At the r2SCAN level, Au substituting for Al (site 4 of 4) in kyanite (Al2SiO5) (P-1) (1 in 8) shows a net spin moment of the cell of 2 μB and a largest spin moment on one atom of 0.969 μB.

According to PET-OMat-S (machine-learned potential), Mg4GaSn5 (P4/mmm) has a bulk modulus of 45 GPa.